First-principles data

Nb$_5$C$_4$S (R3m); PBE; volume per atom 13.4 A^3/atom
CrB-type IrTh; r2SCAN; shear modulus 21 GPa; E-modulus 61 GPa
Mn$_2$Mg$_5$LiSe$_8$ (I-4m2); r2SCAN; volume per atom 25.6 A^3/atom
PbPd$_2$Sr$_5$ (I4/mcm); r2SCAN; calculated bandgap energy 0.00 eV